{"formula": "HfSi5C4Ge2", "sg": "Pmm2", "case": "+1.6% biaxial strain in the (100) plane, other dimensions held", "xc": "DFT-PBE", "DOS within ~0.4 eV of EF [states/eV per atom]": 0.189, "average in-plane normal stress (+ tensile, − compressive) [GPa]": 4.914}
{"formula": "orthorhombic VAsH", "sg": "Cmmm", "xc": "DFT-r2SCAN", "remark": "not the ground state", "DOS within ~0.4 eV of EF [states/eV per atom]": 0.451, "spin polarization near the Fermi level [%]": 22.70}
{"formula": "monoclinic HfTi7Si8", "sg": "Pm", "case": "+1% axial strain in the [010] direction", "xc": "WC", "DOS within ~0.4 eV of EF [states/eV per atom]": 0.402}
{"formula": "TaNbC", "sg": "P2/m", "xc": "DFT-PBEsol", "DOS within ~0.4 eV of EF [states/eV per atom]": 0.397}
{"formula": "Ti4CoAl7", "sg": "Imm2", "case": "-1.5% biaxial strain in the (001) plane", "xc": "PBE+rVV10L", "DOS within ~0.4 eV of EF [states/eV per atom]": 0.601}
{"formula": "orthorhombic MnFePtNi", "sg": "Pmmm", "xc": "DFT-PBEsol", "DOS within ~0.4 eV of EF [states/eV per atom]": 0.914, "largest single-site spin moment (m_max) [μB]": 3.099}
{"formula": "monoclinic Hf2SSeTe2", "sg": "Cm", "xc": "DFT (LDA)", "DOS within ~0.4 eV of EF [states/eV per atom]": 0.222}
{"formula": "orthorhombic TaWMo2S8", "sg": "Pmm2", "xc": "DFT (LDA)", "DOS within ~0.4 eV of EF [states/eV per atom]": 0.230}
{"formula": "monoclinic Al2TaNbSe8", "sg": "C2/m", "case": "lattice fixed to that of V2TaNbSe8", "xc": "revPBE", "DOS within ~0.4 eV of EF [states/eV per atom]": 0.280}
{"formula": "monoclinic Cs3Cu8Se6", "sg": "C2/m", "case": "ε_biax = +1% in the (001) plane, all other strains zero", "xc": "DFT-PBEsol", "remark": "doubtful", "DOS within ~0.4 eV of EF [states/eV per atom]": 0.238}
{"formula": "rhombohedral MgTc4O8", "sg": "R-3m", "case": "lattice fixed to that of MgMn4O8", "xc": "MS2", "DOS within ~0.4 eV of EF [states/eV per atom]": 0.474}
{"formula": "monoclinic Al6N5As", "sg": "Cm", "xc": "WC", "DOS within ~0.4 eV of EF [states/eV per atom]": 0.025}
{"formula": "Au2CuSn3", "sg": "P-3m1", "xc": "DFT-PBEsol", "DOS within ~0.4 eV of EF [states/eV per atom]": 0.336}
{"formula": "Ba3FeN3", "sg": "P63/m", "xc": "DFT-PBEsol", "DOS within ~0.4 eV of EF [states/eV per atom]": 0.343, "largest single-site spin moment (m_max) [μB]": 1.446}
{"formula": "orthorhombic HfZr2N3", "sg": "Cmmm", "xc": "DFT-PBEsol", "DOS within ~0.4 eV of EF [states/eV per atom]": 0.311, "energy relative to the ordered Cmcm structure [meV/atom]": 1.790}
{"formula": "Ba3Mo2O7", "sg": "I4/mmm", "case": "-3% biaxial strain in the (110) plane", "xc": "DFT-PBEsol", "DOS within ~0.4 eV of EF [states/eV per atom]": 0.341, "strain energy [meV/atom]": 24.07, "average in-plane normal stress (+ tensile, − compressive) [GPa]": -9.362}
{"formula": "Hf5Nb3C8", "sg": "P4/mmm", "case": "+1.5% biaxial strain in the (100) plane", "xc": "DFT-PBEsol", "DOS within ~0.4 eV of EF [states/eV per atom]": 0.253, "average in-plane normal stress (+ tensile, − compressive) [GPa]": 8.599}
{"formula": "In6GaP5As2", "sg": "I4mm", "case": "+2.4% biaxial strain in the (001) plane, other dimensions held", "xc": "DFT-r2SCAN", "remark": "doubtful: the average over energy may be far from the value at the Fermi level itself, and can even change the other way", "DOS within ~0.4 eV of EF [states/eV per atom]": 0.426}
{"formula": "Ti6NbN7", "sg": "R-3m", "case": "at 6 GPa", "xc": "DFT-r2SCAN", "DOS within ~0.4 eV of EF [states/eV per atom]": 0.404}
{"formula": "Hf3AlC2 MAX phase", "sg": "P63/mmc", "xc": "rSCAN", "DOS within ~0.4 eV of EF [states/eV per atom]": 0.225}
{"formula": "monoclinic Sn2Cu5Te7", "sg": "C2", "case": "-3% axial strain in the [001] direction", "xc": "DFT (LDA)", "DOS within ~0.4 eV of EF [states/eV per atom]": 0.272}
{"formula": "rhombohedral CeLuB6C6", "sg": "R3m", "xc": "DFT-PBEsol", "remark": "doubtful", "DOS within ~0.4 eV of EF [states/eV per atom]": 0.461}
{"formula": "hexagonal LaAl2P", "sg": "P6_222", "xc": "DFT-PBE", "DOS within ~0.4 eV of EF [states/eV per atom]": 0.597}
{"formula": "Si3C2Ge", "sg": "P3m1", "xc": "DFT-PBEsol", "remark": "doubtful", "DOS within ~0.4 eV of EF [states/eV per atom]": 0.148}
{"formula": "monoclinic TaPt3S2Se6", "sg": "Pm", "xc": "DFT (LDA)", "remark": "doubtful", "DOS within ~0.4 eV of EF [states/eV per atom]": 0.267}
{"formula": "orthorhombic Ti3ReS8", "sg": "Pmm2", "case": "lattice fixed to that of Mo3ReS8", "xc": "r²SCAN+D3(BJ)", "DOS within ~0.4 eV of EF [states/eV per atom]": 0.254}
{"formula": "Sn2Si5C2Ge5", "sg": "R3m", "case": "+2% uniaxial strain along [0001]", "xc": "DFT-PBE", "DOS within ~0.4 eV of EF [states/eV per atom]": 0.133, "strain energy [meV/atom]": 4.171, "uniaxial stress σ (positive in tension) [GPa]": 3.206}
{"formula": "monoclinic LiScN2Cl2", "sg": "P2_1/c", "xc": "LAK", "DOS within ~0.4 eV of EF [states/eV per atom]": 0.339}
{"formula": "HfNbTi2O8", "sg": "Cmm2", "case": "+4.5% shear strain between [100] and [001]", "xc": "WC", "remark": "doubtful", "DOS within ~0.4 eV of EF [states/eV per atom]": 0.354, "spin polarization near the Fermi level [%]": 28.24}
{"formula": "tetragonal Fe", "sg": "I4/mmm", "case": "-1.5% biaxial strain parallel to (001)", "xc": "DFT-PBE", "DOS within ~0.4 eV of EF [states/eV per atom]": 1.175, "largest single-site spin moment (m_max) [μB]": 1.591, "strain energy [meV/atom]": 7.810, "average in-plane normal stress (+ tensile, − compressive) [GPa]": -7.772, "lab value": "unstrained Fe (γ, Fm-3m): ordered moment = 0.7 μB (for Fe, neutron diffraction)"}
{"formula": "CaMg2", "sg": "P63/mmc", "xc": "PBEsol+D3(BJ)+U", "DOS within ~0.4 eV of EF [states/eV per atom]": 0.678}
{"formula": "trigonal Nb2Ti3W3N8", "sg": "P3m1", "case": "+1% biaxial strain parallel to (0001)", "xc": "DFT (LDA)", "DOS within ~0.4 eV of EF [states/eV per atom]": 0.359}